Simulation summary

compound & space group & theory & formation energy from the elements [eV per atom] \\
\hline
Ca3Mg2Sb2Te2 & R-3m & r2SCAN & -1.3 \\
Co2NiAl3 & P-3m1, no. 164 & r2SCAN & -0.6 \\
Cs2PdP2 & Cmcm & r2SCAN+rVV10 & -0.7 \\
Ra2BaTiO5 & I4/mcm, no. 140 & r2SCAN & -3.1 \\
LaCoCu & P-6m2 & r2SCAN & 0.0 \\
RePt3 & P63/mmc & r2SCAN & -0.1 \\
BaCu & P6/mmm, no. 191 & r2SCAN & 0.0 \\
HoPtAs & P6_3/mmc, no. 194 & r2SCAN & -1.4 \\
Ca2HgBr6 & Pnnm & rev-vdW-DF2 & -1.5 \\
PrIr4B4 & P4_2/n, no. 86 & r2SCAN & -0.6 \\
Hf2Ni2Sn & P4_2/mnm, no. 136 & r2SCAN & -0.6 \\
MgNi2GaGe & P3m1, no. 156 & r2SCAN & -0.3 \\